{"compound": "Y5RuAg4", "system": "(101) film, about 10 Å thick (on the ordered crystal's own axes), with Cu for the outermost Ag", "method": "PBEsol", "mean nearest-neighbor separation [Å]": 2.904, "thickness between the outermost atoms [Å]": 9.197, "nearest-neighbor distance between a substituted site and the rest of the film [Å]": 2.817}
{"compound": "La2RhSn4(010) surface", "space_group": "Amm2, orthorhombic", "system": "t_film = 11.5 Å", "method": "PBEsol", "mean nearest-neighbor separation [Å]": 2.839, "minimum atomic pair distance r_min [Å]": 2.552}
{"compound": "NbSn2(101) surface", "space_group": "I4/mcm, tetragonal", "system": "t_film = 4.3 Å", "method": "r2SCAN", "mean nearest-neighbor separation [Å]": 2.689, "separation of the film's two opposite outermost atomic planes [Å]": 2.533, "minimum atomic pair distance r_min [Å]": 2.498}
{"compound": "La2Ni(110) surface", "space_group": "C2/m, monoclinic", "system": "t_film = 7.0 Å", "method": "PBEsol", "remark": "doubtful: the cells may differ in a second way, such as a distortion that only some of them made, so their differences needn't come from the stated change", "mean nearest-neighbor separation [Å]": 2.595, "separation of the film's two opposite outermost atomic planes [Å]": 5.424, "minimum atomic pair distance r_min [Å]": 2.441}
{"compound": "IrCo4(101) surface", "space_group": "I4/mmm, tetragonal", "system": "t_film = 7.6 Å", "method": "PBEsol", "mean nearest-neighbor separation [Å]": 2.388, "separation of the film's two opposite outermost atomic planes [Å]": 6.697, "minimum atomic pair distance r_min [Å]": 2.342}
{"compound": "ordered Cs0.5Na2.5Bi(11-20) surface", "space_group": "P3m1, trigonal", "system": "t_film = 10.9 Å", "method": "PBEsol", "mean nearest-neighbor separation [Å]": 3.201, "separation of the film's two opposite outermost atomic planes [Å]": 8.969, "minimum atomic pair distance r_min [Å]": 3.012}
{"compound": "Y3AuAl3Si2(10-10) surface", "space_group": "P-62m, hexagonal", "system": "t_film = 12.0 Å", "method": "r2SCAN", "mean nearest-neighbor separation [Å]": 2.737, "separation of the film's two opposite outermost atomic planes [Å]": 10.92, "minimum atomic pair distance r_min [Å]": 2.588}
{"compound": "IrPd2Te6(10-10) surface", "space_group": "P-31m, trigonal", "system": "t_film = 18.5 Å", "method": "r2SCAN", "mean nearest-neighbor separation [Å]": 2.635, "separation of the film's two opposite outermost atomic planes [Å]": 15.67, "minimum atomic pair distance r_min [Å]": 2.596}
{"compound": "Ta2NbW3Mo6(001) surface", "space_group": "Immm, orthorhombic", "system": "t_film = 13.4 Å", "method": "r2SCAN", "mean nearest-neighbor separation [Å]": 2.703, "separation of the film's two opposite outermost atomic planes [Å]": 11.19, "minimum atomic pair distance r_min [Å]": 2.637}
{"compound": "ordered Mg0.5Zn0.5O(010) surface", "space_group": "Pmc21, orthorhombic", "system": "t_film = 16.8 Å", "method": "r2SCAN", "mean nearest-neighbor separation [Å]": 1.941, "separation of the film's two opposite outermost atomic planes [Å]": 14.94, "minimum atomic pair distance r_min [Å]": 1.879}
{"compound": "Pt3SSe3Te2(010) surface", "space_group": "Cm, monoclinic", "system": "t_film = 5.8 Å", "method": "PBEsol", "mean nearest-neighbor separation [Å]": 2.429, "minimum atomic pair distance r_min [Å]": 2.250}
{"compound": "TiAg2Al(110) surface", "space_group": "P4/mmm, tetragonal", "system": "t_film = 4.2 Å", "method": "r2SCAN", "mean nearest-neighbor separation [Å]": 2.671, "separation of the film's two opposite outermost atomic planes [Å]": 2.367, "minimum atomic pair distance r_min [Å]": 2.662}
{"compound": "AgTeI(010) surface", "space_group": "C2/m, monoclinic", "system": "t_film = 8.4 Å", "method": "PBEsol", "mean nearest-neighbor separation [Å]": 2.685, "separation of the film's two opposite outermost atomic planes [Å]": 6.571, "minimum atomic pair distance r_min [Å]": 2.613}
{"compound": "hafnium digermanide(0001) surface", "space_group": "P6222, hexagonal", "system": "t_film = 16.3 Å", "method": "r2SCAN", "mean nearest-neighbor separation [Å]": 2.741, "separation of the film's two opposite outermost atomic planes [Å]": 14.04, "minimum atomic pair distance r_min [Å]": 2.720}
{"compound": "BaAg2Sb2(110) surface", "space_group": "P4/nmm, tetragonal", "system": "t_film = 9.5 Å", "method": "r2SCAN", "mean nearest-neighbor separation [Å]": 2.943, "separation of the film's two opposite outermost atomic planes [Å]": 7.572, "minimum atomic pair distance r_min [Å]": 2.775}
{"compound": "CaYIr", "system": "film with its surfaces parallel to the (110) planes, thickness of about 7 Å, with substitution of the outermost Ca by La", "method": "PBEsol", "mean nearest-neighbor separation [Å]": 2.837, "thickness between the outermost atoms [Å]": 5.200, "nearest-neighbor distance between a substituted site and the rest of the film [Å]": 2.910}
{"compound": "Pt5Ni4", "system": "film with its surfaces parallel to the (001) planes, slab thickness ca. 8 Å, Miller indices {210} in the underlying cubic lattice, Ir substitution at the outermost Ni positions", "method": "PBEsol", "mean nearest-neighbor separation [Å]": 2.564, "thickness between the outermost atoms [Å]": 6.519, "nearest-neighbor distance between a substituted site and the rest of the film [Å]": 2.540}
{"compound": "Ni4CuAl3(110) surface", "space_group": "P4/mmm, tetragonal", "system": "t_film = 8.1 Å", "method": "r2SCAN", "mean nearest-neighbor separation [Å]": 2.400, "separation of the film's two opposite outermost atomic planes [Å]": 6.298, "minimum atomic pair distance r_min [Å]": 2.325}
{"compound": "RbY2TlS4(11-20) surface", "space_group": "P-6m2, hexagonal", "system": "t_film = 4.0 Å", "method": "HSE06", "mean nearest-neighbor separation [Å]": 2.734, "separation of the film's two opposite outermost atomic planes [Å]": 2.564, "minimum atomic pair distance r_min [Å]": 2.587}
{"compound": "K4InBr5(001) surface", "space_group": "I4/m, tetragonal", "system": "t_film = 13.1 Å", "method": "HSE06", "mean nearest-neighbor separation [Å]": 3.249, "separation of the film's two opposite outermost atomic planes [Å]": 10.20, "minimum atomic pair distance r_min [Å]": 3.046}
{"compound": "SrYAu2Zn2(11-20) surface", "space_group": "P-3m1, trigonal", "system": "t_film = 4.5 Å", "method": "r2SCAN", "mean nearest-neighbor separation [Å]": 2.787, "separation of the film's two opposite outermost atomic planes [Å]": 2.884, "minimum atomic pair distance r_min [Å]": 2.657}
{"compound": "potassium cuprate(III)", "system": "film with its surfaces parallel to the (100) planes, thickness of about 9 Å, with substitution of the outermost K by Na", "method": "PBEsol", "mean nearest-neighbor separation [Å]": 1.974, "thickness between the outermost atoms [Å]": 5.837, "nearest-neighbor distance between a substituted site and the rest of the film [Å]": 2.264}
{"compound": "Fe2Ni5(100) surface", "space_group": "C2/c, monoclinic", "system": "t_film = 10.9 Å", "method": "r2SCAN", "mean nearest-neighbor separation [Å]": 2.399, "separation of the film's two opposite outermost atomic planes [Å]": 10.07, "minimum atomic pair distance r_min [Å]": 2.365}
{"compound": "Sr4Ca3(101) surface", "space_group": "I4/mmm, tetragonal", "system": "t_film = 9.1 Å", "method": "r2SCAN", "mean nearest-neighbor separation [Å]": 3.977, "separation of the film's two opposite outermost atomic planes [Å]": 8.513, "minimum atomic pair distance r_min [Å]": 3.854}